DFT results

r2SCAN run on InIrF6 (#225) finished: atomic volume = 16.8 Å^3/atom
PBE run on CuNbRe2S4 (#2) finished: atomic volume = 17.5 Å^3/atom